Simulation summary

compound & system & method & result \\
\hline
fourth transition state in the aqueous cleavage of the Hf-O bond of Hf(OH)3-OTi(OH)3 (a cluster model of doped or mixed HfO2) by H2O2 (keeping its O-O bond) & 3 further explicit waters, etchant at 1 mol/L, a path on which the metal first binds the new group; at this point: Hf-O breaks & ωB97M-V/SMD//B3LYP-D4 & Hf-O Wiberg bond order (bond to the leaving group) 0.10; intrinsic atomic orbital charge on the central Hf 1.73 e; intrinsic atomic orbital charge on the leaving O -0.78 e \\
third transition state in the aqueous cleavage of the Hf-O bond of HfF3-OSi(OH)3 (a cluster model of a silicate of Hf) by H2O2 (keeping its O-O bond) & 3 further explicit waters, etchant at 1 mol/L, a path on which the metal first binds the new group; at this point: Hf-O breaks & ωB97M-V/SMD//B3LYP-D4 & Hf-O Wiberg bond order (bond to the leaving group) 0.12 \\